First-principles data

Ag3CuPd2Sn2 (Pm, No. 6) by PBEsol -> a-axis length 4.851 angstrom, cell parameter along the b axis 4.590 angstrom, c-axis length 5.934 angstrom, theoretical density 10.52 g cm⁻³, average nearest-neighbor distance 2.765 angstrom, conventional unit cell angle β 90.28 degrees
InGaTe3 (P63/mmc) by r2SCAN -> mean atomic volume 32 Å³/atom
Hf2TiNb2N5 (Immm, No. 71) by SevenNet-0 (machine-learned potential) -> formation energy per atom -1.5 eV/atom
ZrSiO4 (F-43m, No. 216) by PBEsol -> static dielectric constant ε_0 4 [lab value: ZrSiO4 (phase not stated): static permittivity 12.6]